DFT results

At the PBEsol level, Tl2SnF6 (Fm-3m) (remark: doubtful) shows an orientationally averaged effective hole mass (harmonic average) of 1.343 m0.
According to LDA, AuAlTiSe4 (I-4, no. 82) has an orientationally averaged effective hole mass (harmonic average) of 0.549 m0 and a median energy of optical transitions of 2.675 eV.
At the LDA+U level, Cs2AgRhF6 (Fm-3m) (remark: doubtful) shows an orientationally averaged effective hole mass (harmonic average) of 5.412 m0.
According to mBJ, MgCN2 (R-3m) (-1% biaxial strain in the (11-20) plane) has an orientationally averaged effective hole mass (harmonic average) of 1.345 m0.
According to PBEsol, Li2HPS4 (P1, no. 1) has an orientationally averaged effective hole mass (harmonic average) of 1.509 m0.
At the r2SCAN level, ordered Mg0.25Zn0.75Te (P-4m2, no. 115) shows an orientationally averaged effective hole mass (harmonic average) of 0.284 m0.
Measurements on unstrained ZnSiP2 (I-42d) find a hole mass of 0.4 m_e (300 K, Hall effect). At the N12 level, chalcopyrite zinc silicon phosphide (under biaxial strain of -0.8% in the (110) plane) shows an orientationally averaged effective hole mass (harmonic average) of 0.307 m0, an energy relative to the unstrained structure of 1.688 meV/atom and a mean biaxial stress (tension positive) of -1.679 GPa.
At the r2SCAN level, Ag2HgSiSe4 (Pmn2_1, no. 31) shows an orientationally averaged effective hole mass (harmonic average) of 0.707 m0.